Simulation summary

HSE06 on r²SCAN geometries predicts that an O atom (bonded to 2 In and 2 Zn; 3.94 Å from the defect) at interstitial H (charge -1; as H on metal; nearest metals In at 1.8 Å, Zn at 1.9 Å, In at 2.3 Å, Ga at 2.5 Å and Zn at 3.4 Å) in amorphous phase of In-Ga-Zn-O with 5:1:3 cation stoichiometry (remark: such values missed their lab check; a learned potential made the glass; usually not the lowest form at this charge) has a ¹⁷O quadrupolar coupling constant C_Q of -2.16 MHz. HSE06 on r²SCAN geometries predicts that an O atom (bonded to 3 In and 1 Ga; 2.65 Å from the defect) at interstitial H (charge -1; as H on metal; nearest metals Ga at 1.6 Å, In at 2.5 Å, In at 2.8 Å, In at 3.1 Å and Ga at 3.2 Å) in a-InGaZnO4 (remark: such values missed their lab check; a learned potential made the glass; usually not the lowest form at this charge) has a ¹⁷O quadrupolar coupling constant C_Q of 2.19 MHz. DFT-r2SCAN gives an O atom (bonded to 1 In and 3 Ga; 2.71 Å from the defect) at interstitial H (charge -1; as H on metal; nearest metals Ga at 1.6 Å, Ga at 2.5 Å, Ga at 2.5 Å, In at 2.9 Å and Ga at 3.2 Å) in amorphous oxide of In and Ga in the atomic ratio 1:1 (remark: such values missed their lab check; a learned potential made the glass; usually not the lowest form at this charge; the sign means little, as η is near 1) a ¹⁷O quadrupolar coupling constant C_Q of 2.75 MHz and an electric-field-gradient (EFG) asymmetry η of 0.99. LAK on r²SCAN geometries gives an O atom (bonded to 1 Ga and 2 Zn; to 2 Ga and 2 Zn without the defect; 2.00 Å from the defect) at interstitial H (charge +1; as a hydroxyl; nearest metals Zn at 2.4 Å, Zn at 2.4 Å, Zn at 2.5 Å, Ga at 2.6 Å and Ga at 2.7 Å) in amorphous oxide of Ga and Zn in the atomic ratio 1:1 (remark: such values missed their lab check; a learned potential made the glass; includes a lasting rearrangement of the glass; the sign means little, as η is near 1) a ¹⁷O quadrupolar coupling constant C_Q of -2.74 MHz. DFT-r2SCAN predicts that an O atom (bonded to 2 Ga and 2 Zn; 3.79 Å from the defect) at an O vacancy (charge +2; the missing O was bonded to 2 In and 2 Zn; nearest metals Zn at 2.2 Å, Zn at 2.4 Å, In at 2.5 Å, In at 2.7 Å and Ga at 2.9 Å) in amorphous phase of In-Ga-Zn-O with 2:1:1 cation stoichiometry (remark: such values missed their lab check; a learned potential made the glass; includes a lasting rearrangement of the glass) has a ¹⁷O quadrupolar coupling constant C_Q of 2.74 MHz and an electric-field-gradient (EFG) asymmetry η of 0.76. HSE06 on r²SCAN geometries gives an O atom (bonded to 3 In and 1 Zn at 2.11 to 2.18 Å) in amorphous phase of In-Ga-Zn-O with 10:1:1 cation stoichiometry (quenched sample no. 1, free of defects) (remark: such values missed their lab check; a learned potential made the glass) a ¹⁷O quadrupolar coupling constant C_Q of 1.85 MHz. LAK on r²SCAN geometries gives an O atom (bonded to 3 Ga; 2.92 Å from the defect) at interstitial H (charge -1; as a hydroxyl; nearest metals Ga at 2.5 Å, Ga at 2.5 Å, Ga at 2.6 Å, Ga at 2.7 Å and Ga at 2.7 Å) in amorphous Ga2O3 (remark: such values missed their lab check; a learned potential made the glass; metals trap two of the electrons, and in HSE06 such forms are almost never as stable as charge +1; includes a lasting rearrangement of the glass) a ¹⁷O quadrupolar coupling constant C_Q of 5.17 MHz. DFT-r2SCAN predicts that an O atom (bonded to 2 In, 1 Ga and 1 Zn; 2.75 Å from the defect) at interstitial H (charge -1; as H on metal; nearest metals In at 1.9 Å, In at 2.0 Å, In at 2.2 Å, Zn at 2.9 Å and In at 3.5 Å) in amorphous phase of In-Ga-Zn-O with 5:1:6 cation stoichiometry (remark: such values missed their lab check; a learned potential made the glass; usually not the lowest form at this charge; includes a lasting rearrangement of the glass) has a ¹⁷O quadrupolar coupling constant C_Q of 1.97 MHz and an electric-field-gradient (EFG) asymmetry η of 0.71. DFT-r2SCAN predicts that an O atom (bonded to 3 In and 1 Ga at 1.90 to 2.44 Å) in amorphous oxide of In and Ga in the atomic ratio 2:1 (quenched sample no. 1, free of defects) (remark: such values missed their lab check; a learned potential made the glass) has a ¹⁷O quadrupolar coupling constant C_Q of -2.63 MHz and an electric-field-gradient (EFG) asymmetry η of 0.88. DFT-r2SCAN predicts that an O atom (bonded to 2 In and 2 Ga; to 2 In and 1 Ga without the defect; 3.50 Å from the defect) at an O vacancy holding one H (charge -1; as H on metal; the missing O was bonded to 1 In, 1 Ga and 1 Zn; nearest metals Ga at 1.4 Å, In at 1.8 Å, Zn at 2.2 Å, In at 3.2 Å and Zn at 3.3 Å) in amorphous phase of In-Ga-Zn-O with 4:2:3 cation stoichiometry (remark: such values missed their lab check; a learned potential made the glass; it may ionize in a larger cell; metals trap two of the electrons, and in HSE06 such forms are almost never as stable as charge +1) has a ¹⁷O quadrupolar coupling constant C_Q of 2.77 MHz and an electric-field-gradient (EFG) asymmetry η of 0.55. HSE06 on r²SCAN geometries predicts that an O atom (bonded to 3 In and 1 Ga; 3.36 Å from the defect) at interstitial H (charge -1; as a hydroxyl; nearest metals In at 2.4 Å, In at 2.5 Å, In at 2.8 Å, In at 2.9 Å and In at 2.9 Å) in amorphous phase of In-Ga-Zn-O with 4:1:1 cation stoichiometry (remark: such values missed their lab check; a learned potential made the glass; it may ionize in a larger cell; metals trap two of the electrons, and in HSE06 such forms are almost never as stable as charge +1; includes a lasting rearrangement of the glass) has a ¹⁷O quadrupolar coupling constant C_Q of 1.25 MHz. DFT-r2SCAN gives an O atom (bonded to 1 In and 2 Zn; to 1 In and 3 Zn without the defect; 2.42 Å from the defect) at interstitial H (charge -1; as a hydroxyl; nearest metals Zn at 2.4 Å, Zn at 2.6 Å, Zn at 2.6 Å, Ga at 2.7 Å and In at 2.7 Å) in amorphous phase of In-Ga-Zn-O with 1:1:4 cation stoichiometry (remark: such values missed their lab check; a learned potential made the glass; the structure isn't a minimum in HSE06; it may ionize in a larger cell; metals trap two of the electrons, and in HSE06 such forms are almost never as stable as charge +1) a ¹⁷O quadrupolar coupling constant C_Q of -3.43 MHz and an electric-field-gradient (EFG) asymmetry η of 0.87.